Calculated properties

r2SCAN run on amorphous InGaZnO₄ generated with a cooling rate of 3 K/ps, Ga atom (bonded to 4 O; 2.56 Å from the defect) at interstitial H (charge +1; as a hydroxyl; nearest metals Ga at 2.3 Å, Zn at 2.4 Å, Zn at 2.5 Å, Ga at 2.6 Å and Zn at 3.2 Å) (remark: such values missed their lab check; a learned potential made the glass) finished: ⁷¹Ga quadrupole coupling constant (C_Q) = 30.9 MHz, asymmetry parameter of the nuclear quadrupole interaction = 0.83